Computed values

PET-MAD-S 1.6 (machine-learned potential) predicts that PdCu5 [No. 12] has an enthalpy of formation of -0.04 eV/atom.
r2SCAN gives ordered Ta0.5Nb0.5WSO3 [No. 8] a V/N of 13.2 Å³ per atom.